First-principles data

a-InGaZnO₄ (cooling rate 3 K/ps), In atom (bonded to 6 O at 2.09 to 2.40 Å), defect-free quenched configuration #3 by HSE06 on r2SCAN geometries (remark: such values missed their lab check, which had only other elements; a learned potential made the glass) -> ¹¹⁵In quadrupolar coupling constant C_Q 209 MHz